First-principles data

We ran r2SCAN+SOC on the neutral V(C) defect (site 1 of 2) in Ti₆TaSiC₄ in P6̄m2 (periodic cell with 48 atoms) and found that its density of states within about 0.4 eV of the Fermi level is 0.485 states/eV per atom. When Zr₆AlO in R3̄ is calculated with r2SCAN meta-GGA, the density of states within about 0.4 eV of the Fermi level is 0.828 states/eV per atom. We ran rev-vdW-DF2 on Ti₂MoAlC₂ in P6₃mc and found that its density of states within about 0.4 eV of the Fermi level is 0.354 states/eV per atom. We ran DFT (PBEsol) on CrRu₅ in P6̄2m and found that its density of states within about 0.4 eV of the Fermi level is 0.912 states/eV per atom. When the Au(Pt) defect in Sr₃Pt in P312 (substituted fraction x = 1/6) is calculated with HSEsol+SOC, the density of states within about 0.4 eV of the Fermi level is 0.556 states/eV per atom. We ran DFT (PBEsol) on CaAu2Al in Pnma and found that its density of states within about 0.4 eV of the Fermi level is 0.353 states/eV per atom. When the Ru(Fe) defect (site 8 of 8) in Fe₈Co₅Ni₃ in P4mm (12.5% Ru doping) is calculated with r2SCAN meta-GGA, the density of states within about 0.4 eV of the Fermi level is 0.755 states/eV per atom, the spin polarisation near the Fermi level is -59.60 %, the net spin moment of the cell is 34.54 μB and the largest spin moment on one atom is 3.181 μB. We ran HSE06 hybrid DFT on SrNi₁₀Au₂B₆ in P1 (near configuration) and found that its density of states within about 0.4 eV of the Fermi level is 0.298 states/eV per atom. We ran DFT (PBEsol) on the neutral V(Si) defect (5-fold site) in ThOsSi₃ in I4mm (periodic cell with 25 atoms) and found that its density of states within about 0.4 eV of the Fermi level is 0.357 states/eV per atom. When the Cd(Al) defect in Ti₂TaAlC₂ in P3̄m1 (12.5% Cd doping) is calculated with rev-vdW-DF2, the density of states within about 0.4 eV of the Fermi level is 0.357 states/eV per atom. We ran r2SCAN meta-GGA on Au substituting for Ir in TiIrSi in Pnma (1 in 8) and found that its density of states within about 0.4 eV of the Fermi level is 0.602 states/eV per atom. We ran MS0 on the S(Se) defect in Sc₂Se in P6₃/mmc (substituted fraction x = 1/8) and found that its density of states within about 0.4 eV of the Fermi level is 1.204 states/eV per atom. When the Sn(Pd) defect in 1T-PdSe₂ (substituted fraction x = 1/9) is calculated with rVV10, the density of states within about 0.4 eV of the Fermi level is 0.441 states/eV per atom. When Ga₃AlP₂Sb₂ in R3m is calculated with HISS, the density of states within about 0.4 eV of the Fermi level is 0.010 states/eV per atom. When Zn₂Ag₃ in C2/m is calculated with r2SCAN meta-GGA, the density of states within about 0.4 eV of the Fermi level is 0.242 states/eV per atom. We ran DFT (PBEsol) on CeYAg₄In₂ in P4/mmm and found that its density of states within about 0.4 eV of the Fermi level is 1.495 states/eV per atom, its spin polarisation near the Fermi level is 45.29 %, its largest spin moment on one atom is 0.568 μB and its energy of mixing from CeAg2In and YAg2In in the Fm-3m structure is 7.806 meV/atom. We ran HSEsol on Pd₂Cu₁₃ in P1̄ and found that its density of states within about 0.4 eV of the Fermi level is 0.233 states/eV per atom. We ran DFT (PBEsol) on Pb substituting for Bi in Sc4BiAs2 in P21/m (1 in 4) and found that its density of states within about 0.4 eV of the Fermi level is 0.646 states/eV per atom. When TaPtSSe₃ in P3m1 is calculated with MS1, the density of states within about 0.4 eV of the Fermi level is 0.311 states/eV per atom. We ran DFT (PBEsol) on A15 Mo₃Ge and found that its density of states within about 0.4 eV of the Fermi level is 0.500 states/eV per atom. When the Cr(Nb) defect (4-fold site) in Nb₅Si₃ in Fmmm (substituted fraction x = 1/20) is calculated with r2SCAN+rVV10, the density of states within about 0.4 eV of the Fermi level is 0.385 states/eV per atom, the spin polarisation near the Fermi level is 8.95 %, the net spin moment of the cell is 1.857 μB and the largest spin moment on one atom is 2.333 μB. When Au5Cu7 in C2/m is calculated with HSE06 hybrid DFT, the density of states within about 0.4 eV of the Fermi level is 0.211 states/eV per atom. We ran r2SCAN meta-GGA on the neutral V(Sr) defect (20-fold site) in Sr₃Pd₈Au in C2/m (periodic cell with 36 atoms) and found that its density of states within about 0.4 eV of the Fermi level is 0.646 states/eV per atom. When Ti₁₅FeIn₈N₈ in P3m1 is calculated with HSE06 hybrid DFT, the density of states within about 0.4 eV of the Fermi level is 0.342 states/eV per atom, the spin polarisation near the Fermi level is -1.34 % and the largest spin moment on one atom is 3.129 μB. We ran DFT (PBEsol) on Ba4Mg3ZnGe4 in Imm2 and found that its density of states within about 0.4 eV of the Fermi level is 0.297 states/eV per atom and its energy of mixing from BaZnGe and BaMgGe in the P63/mmc structure is 12.02 meV/atom. When the neutral Irᵢ defect in Ba₂Ir₃AgSn₄ in P4̄m2 (periodic cell with 30 atoms) is calculated with HSE06 hybrid DFT, the density of states within about 0.4 eV of the Fermi level is 0.503 states/eV per atom. We ran WC on Sn3Si3C4Ge2 in Cm and found that its density of states within about 0.4 eV of the Fermi level is 0.137 states/eV per atom. We ran DFT (PBEsol) on UMoB₄ in Cmmm and found that its density of states within about 0.4 eV of the Fermi level is 0.816 states/eV per atom, its largest spin moment on one atom is 0.001 μB and its spin polarisation near the Fermi level is 2.38 %. We ran optB88-vdW on ScCoSn₄ in Fmmm and found that its density of states within about 0.4 eV of the Fermi level is 0.554 states/eV per atom. When Ca₅LaAg₄Ga₂ in Cmmm (near configuration) is calculated with r2SCAN meta-GGA, the density of states within about 0.4 eV of the Fermi level is 0.647 states/eV per atom. We ran DFT (PBEsol) on the neutral V(Ag) defect (site 3 of 4) in Ag₅Al₇ in Pm (periodic cell with 24 atoms) and found that its density of states within about 0.4 eV of the Fermi level is 0.304 states/eV per atom. We ran TM on V₂WMoSi₈ in P2/m and found that its density of states within about 0.4 eV of the Fermi level is 0.323 states/eV per atom.